Simulation summary

Within transition-state theory on optB88-vdW//r2SCAN+rVV10 (no better than guessing on published processes), the initial uptake of MoOF4 with no inhibitor on Mo(110) (clean) vs. a-TiO2 (4.1 OH nm⁻²) (precursor at 10 Pa) (remark: r2SCAN+rVV10 missed its lab check on sticking probabilities; first steps on ideal surfaces, not a film's selectivity; one patch of a glass that a learned potential made; this approach missed its lab check on selectivity; uptake on Mo(110) may be too high) is found to have a log10 of the uptake rate on Mo(110) over that on TiO2 (250 °C) of 0.1, a log10 of the uptake rate on Mo(110) over that on TiO2 (400 °C) of 0.6 and a log10 of the uptake rate on Mo(110) over that on TiO2 (550 °C) of 1.3.